DFT (r2SCAN) run on ThCo3 (R-3m) finished: ρ = 11.21 g/cm³, E_hull (compound itself excluded from the hull) = 54 meV atom⁻¹, cohesive energy (E_coh) = 5.07 eV/atom, DOS at the Fermi level = 0.81 per eV per atom
r2SCAN+D4 run on SiHIF2 (P-1) finished: ρ = 3.03 g/cm³, E_hull (compound itself excluded from the hull) = 33 meV atom⁻¹
r2SCAN+U run on LiMnRe3O12 (P1) finished: ρ = 3.72 g/cm³, E_hull (compound itself excluded from the hull) = 16 meV atom⁻¹
r2SCAN+U run on MnAlCl5 (C2/c) finished: ρ = 2.26 g/cm³, E_hull (compound itself excluded from the hull) = 20 meV atom⁻¹
DFT (r2SCAN) run on Co3Ni4Cu (I4/mmm) finished: ρ = 9.14 g/cm³, E_hull (compound itself excluded from the hull) = 57 meV atom⁻¹, cohesive energy (E_coh) = 4.54 eV/atom, DOS at the Fermi level = 0.72 per eV per atom
r2SCAN+rVV10 run on K2HgSnSe4 (I-42m) finished: ρ = 5.28 g/cm³, E_hull (compound itself excluded from the hull) = -26 meV atom⁻¹, cohesive energy (E_coh) = 2.99 eV/atom [expt.: K2HgSnSe4 (tetragonal): density 5.256 g/cm³ (calculated from X-ray cell)]
DFT (PBE) run on Y3Pt7Be2 (R-3m) finished: ρ = 13.38 g/cm³, E_hull (compound itself excluded from the hull) = -36 meV atom⁻¹, cohesive energy (E_coh) = 5.94 eV/atom, DOS at the Fermi level = 0.39 per eV per atom
DFT (PBE) run on LiH3F4 (R32) finished: ρ = 1.94 g/cm³, cohesive energy (E_coh) = 3.56 eV/atom
DFT (r2SCAN) run on copper iron selenide (I-42d) finished: ρ = 5.46 g/cm³, cohesive energy (E_coh) = 3.76 eV/atom [expt.: density 5.45 g/cm³ (eskebornite, X-ray density)]
DFT (PBE) run on Rb3MnO4 (Cmc21) finished: ρ = 3.70 g/cm³, cohesive energy (E_coh) = 4.02 eV/atom
DFT (r2SCAN) run on Sr2CdAs2 (Cmc21) finished: ρ = 5.01 g/cm³, E_hull (compound itself excluded from the hull) = -77 meV atom⁻¹, cohesive energy (E_coh) = 3.23 eV/atom
DFT (r2SCAN) run on Nb2Mo2O11 (C2) finished: ρ = 4.34 g/cm³, E_hull (compound itself excluded from the hull) = 15 meV atom⁻¹, cohesive energy (E_coh) = 6.13 eV/atom
DFT (r2SCAN) run on Ba2AuN (P63/mmc) finished: ρ = 7.12 g/cm³, cohesive energy (E_coh) = 3.75 eV/atom
DFT (r2SCAN) run on CaNiSn (Pnma) finished: ρ = 5.79 g/cm³, E_hull (compound itself excluded from the hull) = 4 meV atom⁻¹, cohesive energy (E_coh) = 3.83 eV/atom, DOS at the Fermi level = 0.54 per eV per atom
DFT (PBE) run on AgTaO3 (R3c) finished: ρ = 8.97 g/cm³, E_hull (compound itself excluded from the hull) = 34 meV atom⁻¹, cohesive energy (E_coh) = 5.99 eV/atom [expt.: AgTaO3 (perovskite type): density 9.244 g/cm³ (X-ray cell volume)]
DFT (PBE) run on PbGeTeSe (Pmn21) finished: ρ = 6.92 g/cm³, cohesive energy (E_coh) = 3.24 eV/atom
DFT (r2SCAN) run on Y4Zr3O12 (R3) finished: ρ = 5.50 g/cm³, E_hull (compound itself excluded from the hull) = 36 meV atom⁻¹, cohesive energy (E_coh) = 7.37 eV/atom
DFT (r2SCAN) run on CaYTi2O6 (R3), no spin finished: ρ = 4.37 g/cm³, cohesive energy (E_coh) = 6.64 eV/atom, DOS at the Fermi level = 1.008 per eV per atom
DFT (r2SCAN) run on Ac2CrH6 (Fm-3m) finished: ρ = 7.48 g/cm³, cohesive energy (E_coh) = 3.17 eV/atom, DOS at the Fermi level = 0.097 per eV per atom
DFT (PBE) run on half-Heusler TaFeSb (F-43m) finished: ρ = 11.28 g/cm³, E_hull (compound itself excluded from the hull) = -105 meV atom⁻¹, cohesive energy (E_coh) = 5.53 eV/atom
DFT (r2SCAN) run on ordered Na0.5Li0.5InSn (P-4m2) finished: ρ = 5.12 g/cm³, cohesive energy (E_coh) = 2.59 eV/atom, DOS at the Fermi level = 0.031 per eV per atom
r2SCAN+rVV10 run on beta-copper(I) tetraiodomercurate(II) finished: ρ = 6.18 g/cm³, E_hull (compound itself excluded from the hull) = 5 meV atom⁻¹, cohesive energy (E_coh) = 2.36 eV/atom [expt.: density 6.116 g/cm³ (tetragonal (red))]
DFT (PBE) run on Cs2HfTe3 (C2/m), non-spin-polarized finished: ρ = 4.45 g/cm³, cohesive energy (E_coh) = 3.52 eV/atom
DFT (r2SCAN) run on cesium tetrafluoroaurate (Immm) finished: ρ = 5.94 g/cm³, E_hull (compound itself excluded from the hull) = -101 meV atom⁻¹, cohesive energy (E_coh) = 3.24 eV/atom
r2SCAN+rVV10 run on orthorhombic lutetium fluoride finished: ρ = 8.54 g/cm³, cohesive energy (E_coh) = 6.26 eV/atom [expt.: density 8.3 g/cm³ (orthorhombic, 298 K)]
DFT (r2SCAN) run on CaCu4Sn (F-43m) finished: ρ = 7.39 g/cm³, E_hull (compound itself excluded from the hull) = 46 meV atom⁻¹, cohesive energy (E_coh) = 3.69 eV/atom, DOS at the Fermi level = 0.03 per eV per atom
r2SCAN+rVV10 run on BaPd (Cmcm) finished: ρ = 6.80 g/cm³, E_hull (compound itself excluded from the hull) = -5 meV atom⁻¹, cohesive energy (E_coh) = 3.90 eV/atom, DOS at the Fermi level = 0.15 per eV per atom
DFT (r2SCAN) run on ScPdIn2 (Cmcm) finished: ρ = 7.70 g/cm³, cohesive energy (E_coh) = 3.87 eV/atom, DOS at the Fermi level = 0.41 per eV per atom
DFT (r2SCAN) run on CuMnO3 (Im-3) finished: ρ = 6.09 g/cm³, E_hull (compound itself excluded from the hull) = 94 meV atom⁻¹, cohesive energy (E_coh) = 4.54 eV/atom, DOS at the Fermi level = 0.61 per eV per atom
DFT (r2SCAN) run on Ni4O5 (Cmcm) finished: ρ = 6.55 g/cm³, E_hull (compound itself excluded from the hull) = 94 meV atom⁻¹, cohesive energy (E_coh) = 4.69 eV/atom, DOS at the Fermi level = 0.16 per eV per atom
DFT (r2SCAN) run on YCuTe2 (Pnma) finished: ρ = 5.95 g/cm³, cohesive energy (E_coh) = 4.19 eV/atom
DFT (r2SCAN) run on BaGd2Se4 (Fd-3m) finished: ρ = 5.25 g/cm³, E_hull (compound itself excluded from the hull) = 127 meV atom⁻¹, cohesive energy (E_coh) = 5.03 eV/atom [expt.: BaGd2Se4 (CaFe2O4 type, Pnma): density 6.11 g/cm³ (pycnometry)]